Compound  Space group  Theory  Bulk modulus [GPa]
NaICl  P1  DFT (PBEsol)  13
Ir₂Ru  Immm  DFT (PBEsol)  379
Y₂O₂ClBr  P4mm  SOGGA  44
IrPt₃  Pmmm  DFT (PBEsol)  313
NiCo₂Cd₃  P4/mmm  DFT (PBEsol)  124
Rb₂NaNbO₄  I4̄2m  HSE06 hybrid DFT  32
Cu₂SbPS₈  C2  HSE06+D3(BJ)  21
Ta₂PtAl₃  P6₃/mmc  SevenNet-l3i5 (machine-learned potential)  187
MoWO₅  Amm2  MACE-MPA-0 (machine-learned potential)  160
AcLaTl₂Se₃S  Pm  MACE-MPA-0 (machine-learned potential)  28
ScWN₃  Pmc2₁  PET-MAD-S 1.6 (machine-learned potential)  170
Ti₂NbZn₃  P4/mmm  DFT (PBEsol)  135
Ba2AlNbO6  Fm-3m  r2SCAN meta-GGA  176
BeHg7SSe7  P3m1  PET-MAD-S 1.6+D3(BJ) (machine-learned potential)  51
Ca₂Rh₂Zn  Immm  DFT (PBEsol)  83
Pb5Sn3  R3m  DFT (PBEsol)  33